- Ge₅Se₆ (C2/m, monoclinic): r2SCAN meta-GGA V/N 23 Å^3/atom